compound; method; remark; ΔE_ads at the bottom of the step, from the free atom (negative for exothermic adsorption) [eV]
single Ir atom adsorbed at the B step edge (triangular microfacet) of Rh(111); RPBE; "the same calculation in r2SCAN+rVV10 missed its lab check on metal adatoms; the adatom is metastable, as it's lower once it enters or rearranges the surface"; -5.444
isolated Cu adatom at the A step of stepped Co(0001) (square microfacet); RPBE; the same calculation in r2SCAN+rVV10 missed its lab check on metal adatoms; -3.033
single Pt adatom at a close-packed step of Cu(100); DFT (PBEsol); the same calculation in r2SCAN+rVV10 missed its lab check on metal adatoms; -6.127
single Ir adatom at an A-type step on Ir(111) with W in every other edge site; DFT (PBEsol); "the same calculation in r2SCAN+rVV10 missed its lab check on metal adatoms; the added element's arrangement is assumed"; -8.233
single Al adatom at an A-type step on Al(111) with Mn in every other edge site; r2SCAN+rVV10; "this method missed its lab check on metal adatoms; the adatom is partly embedded, or the surface buckles under it; the added element's arrangement is assumed"; -3.691
single Mo adatom at an Ru-substituted close-packed step of Mo(110), with every second edge atom replaced by Ru; RPBE; "the same calculation in r2SCAN+rVV10 missed its lab check on metal adatoms; the added element's arrangement is assumed"; -5.095
a single Ru adatom at a B step (with a triangular microfacet), with Si in every third site of its edge, of Ru(0001); r2SCAN+rVV10; "this method missed its lab check on metal adatoms; functionals disagree on its spin; the slab's magnetism may be an artefact; the added element's arrangement is assumed"; -5.773
isolated Ru adatom at the A step of stepped Ag(111) (square microfacet); r2SCAN+rVV10; "this method missed its lab check on metal adatoms; the adatom is metastable, as it's lower once it enters or rearranges the surface"; -3.560